Task: estimate the r2SCAN on r2SCAN+rVV10 geometries result for reacted SiH2 (turned into H3OSi (with OH from the slab, on O)) on amorphous HfO2 with 6.7 OH per nm² (coverage 0.84 per nm²) (remark: one small patch, and a learned potential made the glass; other products may be lower).
Answer: vacuum level with the adsorbate relative to that of the adsorbate-free surface 0.35 eV

Task: estimate the r2SCAN on r2SCAN+rVV10 geometries result for the adsorbed product of the step O-H* + InMe3 → O-InMe2* + CH4 on α-quartz SiO2(10-10) with 7.6 vicinal silanols per nm² (adsorbed at a surface density of 0.76 × 10¹⁴ per cm²) (remark: the product may have lower forms).
Answer: vacuum level with the adsorbate relative to that of the adsorbate-free surface -0.39 eV